First-principles data

AlHgSr [Imm2] was studied in DFT (r2SCAN), where its colour CIELAB (L*) equals 80, its colour CIELAB (a*) equals -1, its colour CIELAB (b*) equals 6 and its colour CIELAB (C*) equals 6.
Sn2Cu2Mg2La [R-3m] was studied in DFT (r2SCAN), where its colour CIELAB (L*) equals 73, its colour CIELAB (a*) equals -3, its colour CIELAB (b*) equals -7 and its colour CIELAB (C*) equals 8.
Within DFT (r2SCAN), Zr2CO [R-3m] is found to have a colour CIELAB (L*) of 84, a colour CIELAB (a*) of -3, a colour CIELAB (b*) of 19 and a colour CIELAB (C*) of 19.
Sm2Pd2Cd [P4/mbm] was studied in DFT (r2SCAN), where its colour CIELAB (L*) equals 75, its colour CIELAB (a*) equals -1, its colour CIELAB (b*) equals 2 and its colour CIELAB (C*) equals 2.